magnesium oxide (Fm-3m, no. 225), fluorine-for-oxygen substitution adjacent to a fluorine-for-oxygen substitution, charge 0, atom: Mg with 5 O at 2.07 to 2.14 Å and 1 F at 2.09 Å, 2.1 Å from the defect
functional: r2SCAN ΔSCF
remark: such values missed their lab check, which had only other elements; the frozen core may make Mg's shifts 10 to 20% too large
Mg 2p core-level shift relative to the perfect crystal: 0.05 eV
Mg 2p initial-state CLS vs. defect-free bulk: 0.31 eV
final-state contribution to the Mg 2p core-level shift relative to the perfect crystal: -0.26 eV